First-principles data

Li2InCl3 [P-4m2, #115], at 4 GPa
functional: DFT-HSE06
calculated minimum direct energy gap: 3.955 eV